DFT results

A (10-10) slab of hexagonal BiMn in P6_3/mmc, no. 194 (slab thickness = 7.5 Å) was studied in PBE, where its average DOS within approximately ±0.2 eV of the Fermi level equals 0.498 states/eV per atom, its degree of spin polarisation around E_F equals -15.80 % and its largest atomic spin magnetic moment equals 3.534 μ_B. Within PBEsol, the (110) surface of NiCu in C2/m (7.1 Å film) is found to have an average DOS within approximately ±0.2 eV of the Fermi level of 1.239 states/eV per atom, a degree of spin polarisation around E_F of -69.06 % and a largest atomic spin magnetic moment of 0.557 μ_B. Within PBEsol, a (0001) slab of rhombohedral Ni2Fe3 in R-3m, no. 166 (slab thickness = 4.0 Å) is found to have an average DOS within approximately ±0.2 eV of the Fermi level of 1.150 states/eV per atom, a degree of spin polarisation around E_F of -68.81 % and a largest atomic spin magnetic moment of 2.721 μ_B. Within LDA, 1T-CrTe2 is found to have an average DOS within approximately ±0.2 eV of the Fermi level of 0.540 states/eV per atom, a mean Fermi velocity ⟨v_F⟩ of 4.807 10⁵ m/s, a degree of spin polarisation around E_F of 54.61 % and a largest atomic spin magnetic moment of 2.561 μ_B. A (110) film of ScRu (about 9 Å thick, with Ti for the outermost Sc) was studied in PBE, where its average DOS within approximately ±0.2 eV of the Fermi level equals 0.860 states/eV per atom. The (10-10) surface of L11 PtCu in R-3m (6.3 Å film) was studied in PBE, where its average DOS within approximately ±0.2 eV of the Fermi level equals 0.855 states/eV per atom. orthorhombic AlYSi in Cmcm, no. 63 was studied in AM05, where its average DOS within approximately ±0.2 eV of the Fermi level equals 0.279 states/eV per atom. Within r2SCAN, a (010) slab of orthorhombic WGeSi in Cmcm, no. 63 (slab thickness = 4.0 Å) (remark: doubtful) is found to have an average DOS within approximately ±0.2 eV of the Fermi level of 0.379 states/eV per atom. Within PBEsol, a (110) slab of cubic ZnCuNi2 in Fm-3m, no. 225 (slab thickness = 4.0 Å) (remark: doubtful) is found to have an average DOS within approximately ±0.2 eV of the Fermi level of 0.892 states/eV per atom. rhombohedral MgSiP2 in R-3m, no. 166 was studied in PBE, where its average DOS within approximately ±0.2 eV of the Fermi level equals 0.384 states/eV per atom and its mean Fermi velocity ⟨v_F⟩ equals 5.613 10⁵ m/s. A (100) slab of FeB-type HfSi in Pnma, no. 62 (slab thickness = 3.4 Å) was studied in LDA, where its average DOS within approximately ±0.2 eV of the Fermi level equals 0.811 states/eV per atom. Within PBEsol, a (110) slab of tetragonal Ga2PtFe in P4/mmm, no. 123 (slab thickness = 4.2 Å) (remark: doubtful) is found to have an average DOS within approximately ±0.2 eV of the Fermi level of 1.524 states/eV per atom.